Simulation summary

hydroxylated monoclinic ZrO2(-111), with 4.5 bridging OH per nm², surface Zr atom (bonded to 6 O and H; 1.8 Å below the adsorbate-free surface's top heavy atom) beside intact adsorbed SiH2(NEt2)2, coverage 0.75 per nm² by HSE06 ΔSCF on r2SCAN+rVV10 geometries (remark: its lab check passed, but had no case like this; its calibration, in a metal, may not carry over; a bond of the surface opens; less sure for a transition metal in a compound) → Zr 3d5/2 binding energy (referenced to the vacuum level of the adsorbate-free surface, calibrated to one measured line) 186.22 eV